{"formula": "β-gallia", "sg": "C2/m", "case": "substitutional hydrogen impurity at the oxygen site, 4i site at (0.5, 0, 0.76)", "xc": "r²SCAN with HSE06 band edges", "remark": "further charges may be stable", "transition level above valence band (+1/-1) [eV]": 4.13, "transition level below conduction band (+1/-1) [eV]": 0.05}
{"formula": "fluorite-type calcium difluoride", "case": "nitrogen hopping between interstitial positions, q = -1, unpaired electrons: 2", "xc": "HSE", "remark": "this method missed its lab check", "migration barrier (in all three dimensions) [eV]": 0.59}
{"formula": "triclinic barium hexafluoroantimonate", "sg": "P-1", "case": "substitutional sulfur impurity at the fluorine site, 2i site at (0.24, 0.4, 0.55)", "xc": "r²SCAN+rVV10 with HSE06 band edges", "remark": "further charges may be stable", "unpaired electrons (charge +3)": 0.00, "unpaired electrons (charge +2)": 1, "unpaired electrons (charge +1)": 2, "unpaired electrons (charge 0)": 1, "unpaired electrons (charge -1)": 0.00}
{"formula": "baddeleyite-type hafnium dioxide", "case": "complex of a substitutional tin impurity at the hafnium site and an interstitial nitrogen atom", "xc": "HSE", "remark": "N_i(-3) can rearrange into a lower defect; the host may rearrange around N_i(-3); N_i can rearrange into a lower defect", "binding energy (positive if they attract) (Fermi level at the conduction band's bottom) [eV]": -2.13}
{"formula": "GaRhO3", "sg": "R-3c", "case": "random solid solution", "xc": "HSE", "calculated band gap [eV]": 3.15}
{"formula": "defect chalcopyrite zinc gallium telluride", "sg": "I-4", "case": "substitutional nitrogen impurity at the tellurium site", "xc": "r²SCAN+rVV10 with HSE06 band edges", "remark": "further charges may be stable", "zero phonon line (electron capture at charge 0) [eV]": 1.64}
{"formula": "orthorhombic Co2CuY2(011) surface", "sg": "Immm", "case": "Cu termination above Co", "xc": "r²SCAN", "work function [eV]": 3.83}
{"formula": "hexagonal ZrO", "sg": "P-62m", "case": "(10-11) surface, ending in O over Zr", "xc": "r²SCAN", "outer atoms move out from slab middle (O) [Å]": -0.19}
{"formula": "MnSc2O4", "sg": "Fd-3m", "case": "(110) surface, ending in half a plane of O over half a plane of Sc, half a plane of O and MnScO2", "xc": "r²SCAN+U", "calculated gap at face [eV]": 2.29}
{"formula": "monoclinic HgMg2Te3(33-1) surface", "sg": "Cc", "case": "HgMg2Te3 termination above HgMg2Te3", "xc": "r²SCAN+rVV10", "mean surface energy [J/m²]": 0.39, "mean tensile surface stress averaged over directions [N/m]": 0.2}
{"formula": "rhombohedral hafnium disulphide", "sg": "R-3m", "case": "substitutional fluorine impurity at the sulfur site", "xc": "r²SCAN+rVV10 with HSE06 band edges", "transition level above valence band (+1/0) [eV]": 1.76, "transition level below conduction band (+1/0) [eV]": 0.02}
{"formula": "monoclinic C13H14Cl2N2Zn(001) surface", "sg": "P2_1/m", "case": "Cl termination above 2 H, from the bulk band edges", "xc": "r²SCAN+rVV10", "electron affinity [eV]": 3.33}
{"formula": "CaIn5O8", "sg": "F-43m", "case": "(110) surface, ending in half a plane of O over half a plane of In, half a plane of O and CaIn3O4", "xc": "r²SCAN", "tensile surface stress averaged over directions [N/m]": 1.1}
{"formula": "MgNa2O12Si5 clinopyroxene", "case": "missing sodium atom, atomic position 2e: 0, 0.05, 0.25", "xc": "r²SCAN with HSE06 band edges", "remark": "further charges may be stable", "emission width at 300 K (electron capture at charge 0) [eV]": 0.89}
{"formula": "orthorhombic Cu2MoO4", "sg": "Fddd", "case": "missing copper atom", "xc": "r²SCAN with HSE06 band edges", "remark": "further charges may be stable", "zero phonon line (electron capture at charge 0) [eV]": 1.94, "relaxation energy (electron capture at charge 0) [eV]": 0.19, "mean phonon energy (electron capture at charge 0) [meV]": 77, "classical barrier to nonradiative capture (electron capture at charge 0) [eV]": 3.89, "emission peak if radiative (electron capture at charge 0) [eV]": 1.74, "emission width at 300 K (electron capture at charge 0) [eV]": 0.30}
{"formula": "orthorhombic Au2O10Se3", "sg": "Cmc2_1", "case": "gold interstitial", "xc": "DD-RSH-CAM", "remark": "further charges may be stable", "transition level above valence band (+2/+1) [eV]": 1.20, "transition level below conduction band (+2/+1) [eV]": 2.79}
{"formula": "hexagonal Li2O2", "sg": "P63/mmc", "case": "self-trapped hole", "xc": "r²SCAN", "trapping energy [eV]": 0.83, "level above valence band [eV]": 2.21, "distortion energy [eV]": 1.38, "hopping barrier [eV]": 0.18}
{"formula": "TmAcWO6", "sg": "P312", "case": "Tm on Ac's site, in the growth that favours it most", "xc": "r²SCAN with HSE06 band edges", "formation energy with Fermi level in mid gap [eV]": 1.59}
{"formula": "zinc-blende Si0.5Ge0.5", "case": "complex of a substitutional boron impurity at the silicon site and a substitutional phosphorus impurity at the silicon site, chemically ordered alloy", "xc": "HSE", "remark": "B_Si–P_Si(0) can rearrange into a lower defect; shallow levels aren't counted", "only stable charge [e]": 0}
{"formula": "Cd4Te3Se", "sg": "R3m", "case": "Se vacancy, in the growth that favours it most", "xc": "r²SCAN+rVV10 with HSE06 band edges", "remark": "further charges may be stable", "formation energy with Fermi level at valence band top (charge +2) [eV]": 0.22, "formation energy with Fermi level at valence band top (charge +1) [eV]": 1.27, "formation energy with Fermi level at valence band top (charge 0) [eV]": 1.51}
{"formula": "CaFe2O4-type BaLa2O4", "case": "substitutional nitrogen impurity at the oxygen site, 4c site (0.29, 0.25, 0.82)", "xc": "r²SCAN with HSE06 band edges", "emission width at 300 K (electron capture at charge 0) [eV]": 0.58}
{"formula": "tetragonal Ga2GeTe(110) surface", "sg": "I-42d", "case": "Ga termination above GeTe, from the bulk band edges", "xc": "r²SCAN+rVV10", "ionization potential [eV]": 4.80}
{"formula": "Ti6C2O", "sg": "P42/mnm", "case": "dilute Al solute", "xc": "r²SCAN", "remark": "it replaces Ti; with a chemical potential of -0.11 eV for the replaced atom", "heat of solution from its element [eV]": 1.41}
{"formula": "monoclinic In2MoO10Te2", "sg": "P2_1/c", "case": "substitutional tin impurity at the indium site, atomic position 4e: 0.18, 0.74, 0.13", "xc": "r²SCAN+rVV10 with HSE06 band edges", "zero phonon line (hole capture at charge 0) [eV]": 2.94, "relaxation energy (hole capture at charge 0) [eV]": 0.96, "mean phonon energy (hole capture at charge 0) [meV]": 63, "classical barrier to nonradiative capture (hole capture at charge 0) [eV]": 1.03, "emission peak if radiative (hole capture at charge 0) [eV]": 1.98, "emission width at 300 K (hole capture at charge 0) [eV]": 0.63}